hydroxylated α-cristobalite SiO2(101) (single silanols, 4.9 OH/nm²), C atom (in a molecule with no bond to the surface; bonded to 3 H and C) of intact adsorbed SiMe3(OEt), surface coverage 0.61 nm⁻² by r2SCAN ΔSCF on r2SCAN+rVV10 geometries (remark: not checked against measurements) => core-level C 1s binding-energy shift (relative to C bonded to 3 H and C in gaseous SiMe3(OEt)) -0.02 eV, initial-state part of the C 1s shift (relative to C bonded to 3 H and C in gaseous SiMe3(OEt)) 0.59 eV, final-state (screening) part of the C 1s shift (relative to C bonded to 3 H and C in gaseous SiMe3(OEt)) -0.61 eV
clean Ru(0001), C atom (bonded to H, N and C, and to Ru of the surface; one of 2 alike) of intact adsorbed pyridine, surface coverage 0.99 nm⁻² by RPBE ΔSCF on r2SCAN+rVV10 geometries (remark: not checked against measurements) => core-level C 1s binding-energy shift (relative to C bonded to H, N and C in gaseous pyridine, after adding the adsorbate-free surface's work function) -1.29 eV